Hf-Pt-Ni compound HfPtNi<sub>4</sub> (F-43m), Cu replacing Pt, 1 in 4
functional: BEEF-vdW
substitution energy: 0.86 eV

ordered Sn<sub>0.75</sub>Ge<sub>0.25</sub>S<sub>0.25</sub>Se<sub>1.75</sub> (Cm), Sb replacing Se (site 6 of 7), 1 in 21
functional: DFT (LDA)
remark: doubtful: it includes the strain energy of another functional's geometry
substitution energy: 1.33 eV

Ga<sub>6</sub>As<sub>5</sub>Sb (Pmm2), Si replacing As (site 2 of 3), 1 in 20
functional: r2SCAN+SOC
remark: doubtful: it includes the strain energy of another functional's geometry
substitution energy: 1.29 eV

monocalcium aluminate (P2<sub>1</sub>/m), Cd replacing Ca, 1 in 4
functional: DFT (PBEsol)
substitution energy: 4.49 eV

cubic palladium diselenide, Ta replacing Pd, 1 in 8
functional: DFT (r2SCAN)
remark: doubtful
substitution energy: -0.47 eV

rutile-type iridium oxide, Cu replacing Ir, 1 in 16
functional: N12
remark: doubtful: it includes the strain energy of another functional's geometry
substitution energy: 1.12 eV

Al<sub>4</sub>Ga<sub>3</sub>P<sub>6</sub>As (Cm), Si replacing Ga (site 1 of 3), 1 in 9
functional: DFT (r2SCAN)
substitution energy: 1.72 eV

PtTe (R-3m), W substituting for Pt, 1 in 14
functional: DFT (LDA)
remark: doubtful: it includes the strain energy of another functional's geometry
substitution energy: 1.83 eV